Calculated properties

DFT-r2SCAN gives Pt4Cd4Si3Ge in Pm, no. 6 a density of 11.17 g/cm³, a mean distance to the nearest neighbour of 2.590 Å, a lattice constant a of 6.713 Å, a lattice constant b of 3.859 Å, a lattice constant c of 7.960 Å and a β of the conventional cell of 90.51 °.
DFT-PBEsol predicts that LaSeO in Cmce, no. 64 has a density of 6.391 g/cm³, a mean distance to the nearest neighbour of 2.395 Å, a lattice constant a of 13.53 Å, a lattice constant b of 5.997 Å, a lattice constant c of 5.993 Å and a mean distance from Se to its nearest neighbour of 2.413 Å.